Within r²SCAN with half a core hole, an O atom (neighbours Ga at 1.92 Å (which has 5 O), In at 2.02 Å (5 O), In at 2.03 Å (6 O); 3.75 Å from the defect) at an O vacancy (charge 0; the missing O was bonded to 2 In, 1 Ga and 1 Zn; nearest metals Zn at 1.4 Å, In at 2.3 Å, In at 2.4 Å, Ga at 2.4 Å and Zn at 3.5 Å) in amorphous In-Ga-Zn oxide (In:Ga:Zn = 2:1:1) (1 eV broadening, energy scale calibrated to ZnO's measured peak) (remark: such values missed their lab check; a learned potential made the glass; it may ionize in a larger cell) is found to have an onset of the O K-edge absorption (where the cross-section reaches 0.25 Mb) of 531.72 eV, a centroid of the O K-edge absorption (over 528 to 548 eV) of 539.29 eV, a peak energy of the O K-edge absorption (1st of 4 peaks) of 534.4 eV, a peak energy of the O K-edge absorption (2nd of 4 peaks) of 540.5 eV, a peak energy of the O K-edge absorption (3rd of 4 peaks) of 544.4 eV and a peak energy of the O K-edge absorption (4th of 4 peaks) of 547.0 eV.

Within LDA on r²SCAN+rVV10 geometries, the Pt(111)/w-Al$_{0.67}$Sc$_{0.33}$N(0001)/Pt(111) capacitor in short circuit (8 cation planes thick, ordered alloy with zigzag chains of the rarer cation, fcc Pt strained to fit the film, abrupt single-domain model, with Mg in place of all the outermost cations at its top interface, polarized away from the top interface) (remark: the same calculation in HSE06 missed its lab check) is found to have an electron barrier (interface that the polarization points away from) of 1.74 eV, an electron barrier (interface that the polarization points toward) of 1.73 eV, a hole barrier (interface that the polarization points away from) of 0.99 eV and a hole barrier (interface that the polarization points toward) of 1.00 eV.

Within DFT (r2SCAN), polar orthorhombic (Pca21) Hf0.5Zr0.5O2 with Ga on 6.25% of the cation sites and compensating vacancies on 1.56% of the O sites ((111) film at -1% biaxial strain, one quasi-random Hf15Zr15Ga2O63 cell, uniform polarization reversal through the tetragonal structure) (remark: the same calculation in r2SCAN+rVV10 missed its lab check; the tetragonal structure is distorted; real films switch at far lower fields) is found to have an intrinsic coercive field from the path's steepest slope (forward) of 10.2 MV/cm and an intrinsic coercive field from the path's steepest slope (backward) of 4.8 MV/cm.

Hf$_{0.5}$Zr$_{0.5}$O$_{2}$ (polar orthorhombic Pca2₁) doped with Sr on 3.12% of the cation sublattice and charge-balanced by vacancies on 1.56% of O sites ((001) film, -2% biaxial strain, one Zr$_{16}$Hf$_{15}$SrO$_{63}$ SQS) was studied in DFT (r2SCAN) (remark: not checked against measurements), where its lattice constant a equals 5.172 Å, its lattice constant b equals 4.956 Å and its lattice constant c equals 5.170 Å.